{"compound": "pirquitasite (silver zinc tin sulfide)", "space_group": "No. 82", "method": "r²SCAN", "mean electron effective mass [electron masses]": 0.17}